C30H30Er2N2O16 (P-1) by r2SCAN+rVV10 -> mean Bader basin volume (N) 11.3 Å³, mean Bader basin volume (H) 5.6 Å³, mean Bader basin volume (Er) 12.1 Å³, mean Bader basin volume (C) 9.2 Å³, mean Bader basin volume (O) 15.7 Å³
tetragonal V5W2Fe (I4/mmm) by r2SCAN -> mean Bader basin volume (V) 11.2 Å³, mean Bader basin volume (W) 18.9 Å³, mean Bader basin volume (Fe) 15.9 Å³
Ba2CaCu2 (P4/mbm) by r2SCAN -> mean Bader basin volume (Ba) 33.6 Å³, mean Bader basin volume (Ca) 30.3 Å³, mean Bader basin volume (Cu) 35.5 Å³
monoclinic Ca2Ru2BP2 (C2/m) by r2SCAN -> mean Bader basin volume (Ca) 13.5 Å³, mean Bader basin volume (Ru) 19.4 Å³, mean Bader basin volume (B) 12.8 Å³, mean Bader basin volume (P) 22.8 Å³
triclinic Mg2Ga5Al2 (P-1) by r2SCAN -> mean Bader basin volume (Mg) 6.6 Å³, mean Bader basin volume (Ga) 25.2 Å³, mean Bader basin volume (Al) 14.9 Å³
LaRuAl4 (Pmma) by r2SCAN -> mean Bader basin volume (La) 23.1 Å³, mean Bader basin volume (Ru) 36.8 Å³, mean Bader basin volume (Al) 13.9 Å³
MgHfN2 (R-3m) by r2SCAN -> mean Bader basin volume (Mg) 4.9 Å³, mean Bader basin volume (Hf) 10.2 Å³, mean Bader basin volume (N) 14.9 Å³
tetragonal ScMgCo4B4 (P4/mmm) by r2SCAN -> mean Bader basin volume (Sc) 9.3 Å³, mean Bader basin volume (Mg) 5.0 Å³, mean Bader basin volume (Co) 11.3 Å³, mean Bader basin volume (B) 9.8 Å³
monoclinic CoPt (C2/m) by r2SCAN -> mean Bader basin volume (Co) 10.1 Å³, mean Bader basin volume (Pt) 16.4 Å³
monoclinic Tl2AgBiCl6 (P2_1/c) by r2SCAN+rVV10 -> mean Bader basin volume (Tl) 30.9 Å³, mean Bader basin volume (Ag) 18.7 Å³, mean Bader basin volume (Bi) 20.0 Å³, mean Bader basin volume (Cl) 30.2 Å³
orthorhombic In2Sn5 (Immm) by r2SCAN -> mean Bader basin volume (In) 26.5 Å³, mean Bader basin volume (Sn) 28.1 Å³
monoclinic YRuIn (P2_1/m) by r2SCAN -> mean Bader basin volume (Y) 15.9 Å³, mean Bader basin volume (Ru) 26.0 Å³, mean Bader basin volume (In) 21.4 Å³
ThP2 (Pnma) by r2SCAN -> mean Bader basin volume (Th) 20.6 Å³, mean Bader basin volume (P) 22.7 Å³
tetragonal V3W (P4/mmm) by r2SCAN -> mean Bader basin volume (V) 11.8 Å³, mean Bader basin volume (W) 20.4 Å³
monoclinic Sc3NiGa3 (C2/m) by r2SCAN -> mean Bader basin volume (Sc) 12.2 Å³, mean Bader basin volume (Ni) 18.5 Å³, mean Bader basin volume (Ga) 24.0 Å³
monoclinic Ca2Mg3Ni2 (C2/m) by r2SCAN -> mean Bader basin volume (Ca) 15.8 Å³, mean Bader basin volume (Mg) 12.8 Å³, mean Bader basin volume (Ni) 40.0 Å³